* Y3C2 (R-3m): DFT (LDA) (remark: doubtful: it includes the strain energy of another functional's geometry) formation energy -0.30 eV per atom
* Sn4CGe3 (P3m1): DFT-PBEsol formation energy 0.43 eV per atom
* calcium scandium hafnium oxide (CaSc$_{2}$HfO$_{6}$) (#123): MACE-MPA-0+D3(BJ) (machine-learned potential) formation energy -3.03 eV per atom
* S2 Se4 Sn3 Te2 Ti1 (#156): PET-OMat-S (machine-learned potential) (remark: doubtful: it includes the strain energy of another functional's geometry) formation energy -0.22 eV per atom